Simulation summary

Q: What does r2SCAN+SOC give for the (311) surface plane of face-centered cubic iridium (10.4 Å thick)?
A: The work function Φ is 5.30 eV.
As measured, Ir (fcc (A1), Fm-3m) has a work function of 5.4 eV.

Task: estimate the HSE12s result for the (110) surface plane of HfZr2Ag (P4/mmm) (6.7 Å thick).
Answer: work function Φ 3.84 eV